- clean Mo(110), surface Mo atom (bonded to 10 Mo, and to N and Ta of the adsorbate; 0.2 Å above the adsorbate-free surface's top heavy atom) beside reacted Ta(NMe2)5 (split into C8H24N4Ta (on Mo) and C2H6N (on Mo)), adsorbed at an areal density of 0.89/nm²: r2SCAN on r2SCAN+rVV10 geometries (remark: other products may be lower) Bader charge of Mo (ground state) 0.25 e, Bader charge of Mo (with the core hole, counting its charge) -0.19 e
- clean Rh(111), Mo atom (in F5Mo; bonded to 5 F, and to Rh of the surface) of the adsorbed product of the step MoF6 → MoF5* + F*, adsorbed at an areal density of 1.01/nm²: r2SCAN on r2SCAN+rVV10 geometries (remark: the product may have lower forms) Bader charge of Mo (ground state) 2.34 e, Bader charge of Mo (with the core hole, counting its charge) 1.91 e, adsorbate's gain of Bader electrons with the core hole (which overstates the charge transfer) 1.24
- one Mo atom on free-standing monolayer 1H-WSe2 with two neighbouring Se vacancies in the upper face, where it lands from above: r2SCAN+rVV10 Bader charge of Mo 0.36 e, Hirshfeld moment of Mo 0.00 μB, net spin moment 0 μB, shortest Mo-W distance 2.38 Å, shortest Mo-Se distance 2.59 Å
- bare monoclinic HfO2(-111), Mo atom (in ClMoO2; bonded to 2 O and Cl, and to 2 O of the surface) of the adsorbed product of the step MoO2Cl2 → MoO2Cl* + Cl*, coverage 0.76 per nm²: r2SCAN on r2SCAN+rVV10 geometries (remark: the product may have lower forms; less sure, as electrons probably drifted into a level that the hole pulls down) Bader charge of Mo (with the core hole, counting its charge) 2.24 e, adsorbate's gain of Bader electrons with the core hole (which overstates the charge transfer) 0.66
- an extra Mo atom in amorphous Ti35Al15N50, relaxed from the largest voids, mean over sites: r²SCAN (remark: a learned potential made the glass) Bader charge of Mo (at rest) 0.94 e, Bader volume of Mo (at rest) 15.1 Å³, magnetic moment of Mo (at rest) 0.1 μB, distance from Mo to its nearest atom (at rest) 2.07 Å
- excess Mo atom in non-crystalline Ti$_{38}$B$_{25}$N$_{37}$, inserted into the largest voids, then relaxed, average over sites: r²SCAN (remark: a learned potential made the glass) Bader charge of Mo (at the easiest hop's saddle) 0.75 e, Bader volume of Mo (at the easiest hop's saddle) 15.5 Å³, magnetic moment of Mo (at the easiest hop's saddle) 0.1 μB, distance from Mo to its nearest atom (at the easiest hop's saddle) 2.06 Å
- 2H-moly disulfide, N–F complex (N$_{\mathrm{S}}$–F$_{\mathrm{S}}$), 2H polytype, experimental lattice constants, charge state 0: r²SCAN Bader charge of Mo (mean over 3 atoms 1.8 Å from the defect's centre) 1.47 e, Bader charge of S (mean over 6 atoms 3.4 Å from the defect's centre) -0.64 e, Bader charge of S (mean over 6 atoms 3.6 Å from the defect's centre) -0.62 e
- extra Mo atom in OSG (SiCOH) in which one quarter of the bridges are CH$_{2}$, charge state 0, averaged over the lowest-energy site in each cell: r²SCAN (remark: the glass is a bond-switching model) Bader charge of Mo 1.05 e, net spin moment 2.7 μB
- Cu in Fm-3m, Mo on Cu's site, 108-site supercell: r²SCAN (remark: the lone B has another site of nearly the same energy) Bader charge of Mo 0.54 e, shortest Mo-Cu distance 2.57 Å, displacement of Mo off the lattice site 0.00 Å, coordination number of Mo 12, relaxation volume 5.7 Å³, isotropic value of the elastic dipole tensor 5.8 eV
- excess Mo atom in non-crystalline W$_{2}$N, inserted into the largest voids, then relaxed, average over sites: r²SCAN (remark: a learned potential made the glass) Bader charge of Mo (at the easiest hop's saddle) 1.10 e, Bader volume of Mo (at the easiest hop's saddle) 13.9 Å³, magnetic moment of Mo (at the easiest hop's saddle) 0.0 μB, distance from Mo to its nearest atom (at the easiest hop's saddle) 2.00 Å
- H–Si(100)(2×1) with one Si–H bond per dimer atom, Mo atom (in Cl2HMoO; bonded to O, H and 2 Cl, and to Si of the surface) of reacted MoO2Cl2 (split into Cl2HMoO (with H from the slab, on Si) and O (on Si)), adsorbed at an areal density of 0.85/nm²: r2SCAN on r2SCAN+rVV10 geometries (remark: other products may be lower) Bader charge of Mo (ground state) 1.73 e
- one Mo atom on a free-standing graphene membrane with a F-terminated nanopore made by removing one six-membered ring, with 6 rim atoms bearing one F each, at its final position after adsorption: r2SCAN+rVV10 Bader charge of Mo 0.76 e, Hirshfeld moment of Mo 3.83 μB, net spin moment 4 μB, shortest Mo-C distance 2.05 Å
- low-cristobalite SiO$_{2}$ (101) facet terminated by single silanols at 4.9/nm², Mo atom (in CH3Cl3Mo; bonded to C and 3 Cl, and to O of the surface) of the adsorbed product of the step O-MoCl4* + AlMe3 → O-MoMeCl3* + AlMe2Cl (earlier: MoCl5 binds at O-H and loses Cl as HCl), adsorbed at an areal density of 0.61/nm²: r2SCAN on r2SCAN+rVV10 geometries (remark: the product may have lower forms) Bader charge of Mo (ground state) 2.09 e, Bader charge of Mo (with the core hole, counting its charge) 1.76 e, local spin moment of Mo (ground state) 0.85 μB, local spin moment of Mo (with the core hole) 0.79 μB, adsorbate's gain of Bader electrons with the core hole (which overstates the charge transfer) 0.36
- cubic elemental tantalum in No. 229, Mo substituting for Ta at the unstable stacking fault for 1/2[1$\bar{1}$1] slip on (110): r²SCAN Bader charge of Mo (on the site nearest the fault plane) -0.66 e, distance from Mo to its nearest atom (on the site nearest the fault plane) 2.745 Å, Bader charge of Mo (far from the fault) -0.65 e, distance from Mo to its nearest atom (far from the fault) 2.801 Å, relaxation volume (far from the fault) -2.7 Å³
- excess Mo atom in non-crystalline Ir$_{45}$Ta$_{55}$, inserted into the largest voids, then relaxed, average over sites: r²SCAN (remark: a learned potential made the glass) Bader charge of Mo (at rest) 0.07 e, Bader volume of Mo (at rest) 15.8 Å³, magnetic moment of Mo (at rest) 0.0 μB, distance from Mo to its nearest atom (at rest) 2.52 Å
- one Mo atom on free-standing monolayer 1H-WS2 with a vacancy of one W and all its six S neighbours, where it lands: r2SCAN+rVV10 Bader charge of Mo 0.54 e, Hirshfeld moment of Mo 0.71 μB, net spin moment 2 μB, shortest Mo-S distance 2.32 Å, shortest Mo-W distance 2.71 Å
- tetragonal tungsten silicide in No. 139, vacancy-mediated Mo diffusion, substitutional on the W site, paired with V_W: r²SCAN (remark: a structure wasn't relaxed in its final electronic state) Bader charge of Mo (in the lowest state) 0.17 e, magnetic moment of Mo (in the lowest state) 0.0 μB, relaxation volume (in the lowest state) -2.9 Å³, shortest Mo-Si distance (in the lowest state) 2.60 Å, shortest Mo-W distance (in the lowest state) 3.21 Å
- bare AlN(10-10), Mo atom (bonded to 2 O and 2 Cl, and to N of the surface) of intact adsorbed MoO2Cl2, coverage 1.08 per nm²: r2SCAN on r2SCAN+rVV10 geometries (remark: partly dissociated, with a bond stretched by over 18%; at best metastable, as a reacted form is lower; less sure, as electrons probably drifted into a level that the hole pulls down) Bader charge of Mo (with the core hole, counting its charge) 2.11 e, adsorbate's gain of Bader electrons with the core hole (which overstates the charge transfer) 0.73
- Mo atom occupying an Ta site in amorphous Ru$_{50}$Ta$_{50}$, averaged over sites: r²SCAN (remark: a learned potential made the glass) Bader charge of Mo 0.31 e, Bader volume of Mo 15.6 Å³, magnetic moment of Mo 0.0 μB, distance from Mo to its nearest atom 2.58 Å
- unpassivated germanium (100) in the p(2×2) tilted-dimer structure, Mo atom (bonded to 2 O and 2 Cl, and to Ge of the surface) of intact adsorbed MoO2Cl2, adsorbed at an areal density of 0.78/nm²: r2SCAN on r2SCAN+rVV10 geometries (remark: less sure, as electrons probably drifted into a level that the hole pulls down) Bader charge of Mo (with the core hole, counting its charge) 1.76 e, adsorbate's gain of Bader electrons with the core hole (which overstates the charge transfer) 0.81
- orthorhombic titanium disilicide in No. 70, vacancy-mediated Mo diffusion, substituting for Ti, as a complex with a vacant Ti site, axes ordered a < b < c: r²SCAN Bader charge of Mo (at the transition state) 0.17 e, magnetic moment of Mo (at the transition state) 0.22 μB, relaxation volume (at the transition state) 3.8 Å³, shortest Mo-Si distance (at the transition state) 2.35 Å
- trigonal ditantalum carbide in No. 164, interstitial Mo atom: r²SCAN Bader charge of Mo -1.17 e, magnetic moment of Mo 0.0 μB, relaxation volume 22.7 Å³, shortest Mo-C distance 2.41 Å, shortest Mo-Ta distance 2.42 Å
- an extra Mo atom in amorphous WN, relaxed from the largest voids, mean over sites: r²SCAN (remark: a learned potential made the glass) Bader charge of Mo (at rest) 1.21 e, Bader volume of Mo (at rest) 13.0 Å³, magnetic moment of Mo (at rest) 0.0 μB, distance from Mo to its nearest atom (at rest) 2.04 Å
- hexagonal osmium in No. 194, Mo_Os at the (0001) I2 stacking fault: r²SCAN Bader charge of Mo (on the site nearest the fault plane) 0.96 e, distance from Mo to its nearest atom (on the site nearest the fault plane) 2.685 Å, Bader charge of Mo (far from the fault) 0.98 e, distance from Mo to its nearest atom (far from the fault) 2.681 Å, relaxation volume (far from the fault) 1.4 Å³
- interstitial Mo in a-SiCN:H with 39 at.% H, total charge +1, sample mean over the set of cells: r²SCAN (remark: the glass is a bond-switching model) Bader charge of Mo (at the start of migration) 1.00 e, net spin moment (at the start of migration) 1.5 μB, distance from Mo to its nearest atom (at the start of migration) 1.73 Å, strain energy of the glass (at the start of migration) 4.83 eV
- excess Mo atom in non-crystalline InGaZnO$_{4}$, total charge +5, sample mean over the set of cells: r²SCAN (remark: a learned potential made the glass; charge or spin leaves the guest in some cells; a saddle is unconfirmed) Bader charge of Mo (at the transition state of migration) 2.60 e, net spin moment (at the transition state of migration) 1 μB, distance from Mo to its nearest atom (at the transition state of migration) 1.74 Å, strain energy of the glass (at the transition state of migration) 16.36 eV
- hydroxylated m-ZrO$_{2}$(001) at a bridging OH coverage of 7.5 nm⁻², Mo atom (in ClMoO2; bonded to 2 O and Cl, and to 3 O of the surface) of the adsorbed product of the step O-H* + MoO2Cl2 → O-MoO2Cl* + HCl, adsorbed at an areal density of 0.93/nm²: r2SCAN on r2SCAN+rVV10 geometries (remark: the product may have lower forms) Bader charge of Mo (ground state) 2.68 e
- bare, unpassivated NiSi(010) (space group No. 62, Pnma setting, b shortest), Mo atom (bonded to 2 O and 2 Cl, and to 2 Si and 2 Ni of the surface) of intact adsorbed MoO2Cl2, adsorbed at an areal density of 0.89/nm²: r2SCAN on r2SCAN+rVV10 geometries (remark: the thin slab distorts; the surface is metastable, as it has a lower form) Bader charge of Mo (ground state) 1.56 e, Bader charge of Mo (with the core hole, counting its charge) 1.14 e, adsorbate's gain of Bader electrons with the core hole (which overstates the charge transfer) 1.25
- hydroxylated α-Al$_{2}$O$_{3}$(0001) termination with 15.3 μ-OH/nm², Mo atom (in Cl3MoO; bonded to O and 3 Cl, and to 3 O of the surface) of the adsorbed product of the step O-H* + MoOCl4 → O-MoOCl3* + HCl, adsorbed at an areal density of 0.73/nm²: r2SCAN on r2SCAN+rVV10 geometries (remark: the product may have lower forms) Bader charge of Mo (ground state) 2.54 e
- clean Ru(0001), Mo atom (bonded to 6 F, and to Ru of the surface) of intact adsorbed MoF6, adsorbed at an areal density of 0.99/nm²: r2SCAN on r2SCAN+rVV10 geometries (remark: at best metastable, as a reacted form is lower) Bader charge of Mo (ground state) 2.28 e, Bader charge of Mo (with the core hole, counting its charge) 1.88 e, adsorbate's gain of Bader electrons with the core hole (which overstates the charge transfer) 1.20
- excess Mo atom in non-crystalline NbN, inserted into the largest voids, then relaxed, average over sites: r²SCAN (remark: a learned potential made the glass) Bader charge of Mo (at the easiest hop's saddle) 0.72 e, Bader volume of Mo (at the easiest hop's saddle) 15.5 Å³, magnetic moment of Mo (at the easiest hop's saddle) 0.0 μB, distance from Mo to its nearest atom (at the easiest hop's saddle) 2.03 Å
- additional molybdenum atom in an amorphous SiOCN matrix containing 11% hydrogen, total charge 0, sample mean over the set of cells: r²SCAN (remark: the glass is a bond-switching model; an electronic state is unsure) Bader charge of Mo (at the transition state of migration) 1.10 e, net spin moment (at the transition state of migration) 4 μB, distance from Mo to its nearest atom (at the transition state of migration) 1.72 Å, strain energy of the glass (at the transition state of migration) 6.50 eV